DFT results

pristine W(110), bis(cyclopentadienyl)dimethylhafnium adsorbed on a full inhibitor layer of trimethoxy(propyl)silane (bound by Si(nPr)(OMe)3 → SiC5H13O2* + CH2O* + ½ H2; 2.0 per nm²), less one molecule per cell,, 1.48 nm² cell | r2SCAN+rVV10 (remark: the reference layer relaxed to a lower form) | shortest distance from the molecule's C to the surface's W 2.16 Å | height of the precursor's Hf above the undisturbed layer's top heavy atom -0.9 Å | net Bader charge of the adsorbed molecule -1.19 e